Computed values

compound & space group & method & result \\
\hline
tetragonal AlNi$_{4}$Hf$_{2}$Si$_{3}$ & P$\bar{4}$m2, No. 115 & r2SCAN & density of states at the Fermi level with spin-orbit coupling 0.48 per eV per atom; atomisation energy per atom including spin-orbit effects 5.53 eV per atom \\
tetragonal Bi$_{2}$Pt$_{7}$PdP$_{2}$ & I4/mmm, No. 139 & r2SCAN & first-neighbor distance r(Pt–P) 2.28 Å; first-neighbor distance r(Pd–Pt) 2.78 Å; first-neighbor distance r(Pt–Bi) 2.82 Å \\